chalcopyrite SnMgP₂, [110] axis strained uniaxially by +3.6% / DFT-PBEsol / lowest optical phonon at the zone centre (negative if imaginary) 82.31 cm⁻¹
AlGaBeSe₄ (I-4), +1.6% (001) biaxial strain / DFT-PBEsol / lowest optical phonon at the zone centre (negative if imaginary) 90.90 cm⁻¹